DFT results

LAK ΔSCF on r2SCAN geometries gives an O atom (neighbours In at 2.05 Å (which has 5 O), In at 2.08 Å (6 O), In at 2.13 Å (6 O)) in non-crystalline In–Ga–Zn oxide with [In]:[Ga]:[Zn] = 2:3:1 (defect-free, quenched sample 5) (remark: not checked against measurements; a learned potential made the glass) a core-level O 1s binding-energy shift (relative to its element's mean in the defect-free film) of -0.84 eV.
LAK ΔSCF on r2SCAN geometries predicts that an O atom (of a hydroxyl; neighbours Ga at 1.91 Å (which has 4 O), Zn at 1.98 Å (4 O), Zn at 2.24 Å (5 O); H at 1.005 Å; 1.01 Å from the defect) at an O vacancy holding two H (charge +2; as one H on metal and a hydroxyl; the missing O was bonded to 3 Ga; nearest metals Ga at 1.8 Å, Ga at 1.8 Å, Ga at 2.5 Å, Ga at 3.3 Å and Ga at 3.4 Å) in amorphous Ga-Zn-O with Ga:Zn = 5:1 (remark: a learned potential made the glass; without the cell's charged background, about 0.2 eV higher per unit of positive charge) has a core-level O 1s binding-energy shift (relative to its element's mean in the defect-free film) of 1.40 eV.
r2SCAN ΔSCF on HSE06 geometries gives an O atom (bonded to 1 H at 0.96 Å, 1 Si at 1.68 Å and 1 In at 2.39 Å; bonded to the added H; 2.0 Å into the amorphous SiO2 from the interface) at interstitial H (charge +1; 2.8 Å into the amorphous SiO2 from the interface) in a stack of a-SiO2/a-InGaZnO4 stack (model 2) (remark: atoms' shifts narrowly missed their lab check; one small model of the interface) a core-level O 1s binding-energy shift (relative to the same atom without the defect) of 3.90 eV.
r2SCAN ΔSCF predicts that an O atom (bonded to 3 Hf at 2.03 to 2.11 Å; 3.6 Å into the amorphous HfO2 from the electrode's outer plane) in a stack of sandwich of non-crystalline HfO2 between TiN(111) slabs (oxygen content raised by 5.2 atoms per nm²) (remark: atoms' shifts narrowly missed their lab check; one small model of the interface; the stack has a lower, rebuilt form; the shift's zero is unsure by a few tenths of an eV) has a core-level O 1s binding-energy shift (relative to the mean line 3 to 5.5 Å from the metal in the amorphous HfO2) of -0.11 eV.
HSE06 ΔSCF on HSE06+D3(BJ) geometries predicts that an O atom (bonded to 3 Hf at 2.14 to 2.23 Å; 5.1 Å from the defect's centre; 2.8 Å into the amorphous HfO2 from the interface) at interstitial H (charge -1; 1.2 Å into the amorphous HfO2 from the interface) in a stack of a-HfO2/1L-WSe2 heterostructure (remark: atoms' shifts narrowly missed their lab check; one small model of the interface) has a core-level O 1s binding-energy shift (relative to the same atom without the defect) of -0.24 eV.
r2SCAN ΔSCF gives an O atom (of a hydroxyl; neighbours Ga at 1.88 Å (which has 4 O), Ga at 1.88 Å (5 O); H at 1.015 Å; 1.01 Å from the defect) at interstitial H (charge -1; as a hydroxyl; nearest metals Ga at 2.4 Å, Ga at 2.4 Å, Ga at 2.5 Å, Ga at 3.0 Å and Ga at 3.2 Å) in amorphous form of Ga2O3 (remark: a learned potential made the glass; metals trap two of the electrons; without the cell's charged background, about 0.2 eV higher per unit of positive charge) a core-level O 1s binding-energy shift (relative to its element's mean in the defect-free film) of 1.47 eV.
r2SCAN ΔSCF on r2SCAN+rVV10 geometries gives an O atom (in C8H21HfO4; bonded to C and Hf; O-C 1.40 Å, O-Hf 1.91 Å) of reacted Hf(OEt)4 (turned into C8H21HfO4 (with H from the slab, on Ru)) on Ru(0001), with a full layer of H in fcc hollows (coverage 0.63 per nm²) (remark: not checked against measurements; other products may be lower) a core-level O 1s binding-energy shift (relative to O bonded to C and Hf in gaseous Hf(OEt)4, a mean over 4 such atoms, after adding the adsorbate-free surface's work function) of -0.83 eV, an initial-state part of the O 1s shift (relative to O bonded to C and Hf in gaseous Hf(OEt)4, a mean over 4 such atoms, after adding the adsorbate-free surface's work function) of 1.17 eV and a final-state (screening) part of the O 1s shift (relative to O bonded to C and Hf in gaseous Hf(OEt)4, a mean over 4 such atoms, after adding the adsorbate-free surface's work function) of -2.00 eV.
HSE06 ΔSCF on r2SCAN geometries gives an O atom (neighbours Ga at 1.85 Å (which has 4 O), In at 2.06 Å (5 O), In at 2.14 Å (5 O); 2.33 Å from the defect) at an O vacancy (charge +2; the missing O was bonded to 2 In and 1 Ga; nearest metals In at 2.5 Å, Ga at 2.6 Å, In at 2.6 Å, In at 3.2 Å and In at 3.5 Å) in non-crystalline In–Ga–Zn oxide with [In]:[Ga]:[Zn] = 4:1:1 (remark: not checked against measurements; a learned potential made the glass; without the cell's charged background, about 0.2 eV higher per unit of positive charge) a core-level O 1s binding-energy shift (relative to its element's mean in the defect-free film) of 0.79 eV.
r2SCAN ΔSCF gives the O atom (of those within 4 Å) whose 1s level changes most at an O vacancy holding one H (charge +1) in non-crystalline In–Ga–Zn oxide with [In]:[Ga]:[Zn] = 3:2:1 (remark: not checked against measurements; a learned potential made the glass; without the cell's charged background, about 0.2 eV higher per unit of positive charge; some sites include a lasting rearrangement of the glass) a core-level O 1s binding-energy shift (relative to its element's mean in the defect-free film, mean over 25 sites) of 0.46 eV, a core-level O 1s binding-energy shift (relative to its element's mean in the defect-free film, lowest of 25 sites) of -0.79 eV, a core-level O 1s binding-energy shift (relative to its element's mean in the defect-free film, highest of 25 sites) of 1.57 eV, a core-level O 1s binding-energy shift (relative to its element's mean in the defect-free film, mean over the 3 sites where it's bonded to 3 Ga) of 0.90 eV, a core-level O 1s binding-energy shift (relative to its element's mean in the defect-free film, mean over the 4 sites where it's bonded to 2 In and 2 Ga) of 0.84 eV and a core-level O 1s binding-energy shift (relative to its element's mean in the defect-free film, mean over the 5 sites where it's bonded to 3 In and 1 Ga) of 0.30 eV.
HSE06 ΔSCF on r2SCAN geometries predicts that an O atom (neighbours Zn at 2.03 Å (which has 4 O), In at 2.12 Å (5 O), In at 2.20 Å (6 O), In at 2.38 Å (5 O); 3.1 Å from the defect) at an O vacancy holding one H (charge +1; as H on metal; the missing O was bonded to 3 In; nearest metals In at 1.9 Å, In at 2.0 Å, In at 2.1 Å, In at 3.6 Å and In at 3.7 Å) in amorphous In-Zn oxide (In:Zn = 5:1) (remark: not checked against measurements; a learned potential made the glass; without the cell's charged background, about 0.2 eV higher per unit of positive charge) has a core-level O 1s binding-energy shift (relative to its element's mean in the defect-free film) of 0.19 eV.
HSE06 ΔSCF on r2SCAN geometries gives a hydroxyl's O at interstitial H (charge -1; with two electrons trapped on metals) in amorphous In-Ga oxide (In:Ga = 2:1) (remark: a learned potential made the glass; without the cell's charged background, about 0.2 eV higher per unit of positive charge; most sites may ionize in a larger cell; some sites aren't minima in HSE06; some sites include a lasting rearrangement of the glass; most sites are probably less stable than at charge +1) a core-level O 1s binding-energy shift (relative to its element's mean in the defect-free film, mean over the 4 sites where it's bonded to 1 In and 1 Ga) of 1.29 eV.
HSE06 ΔSCF on r2SCAN+rVV10 geometries gives an O atom (in C2H6GaO; bonded to H and Ga, and to Hf of the surface) of the adsorbed product of the step O-GaEt2* + H2O → O-GaEt(OH)* + C2H6 (earlier: GaEt3 binds at O-H and loses Et as C2H6) on hydroxylated monoclinic HfO2(-111) surface (2.3 terminal OH/nm², 2.3 bridging OH/nm²) (coverage 0.76 per nm²) (remark: not checked against measurements; the product may have lower forms) a core-level O 1s binding-energy shift (relative to O bonded to 2 H in gaseous H2O) of -2.73 eV.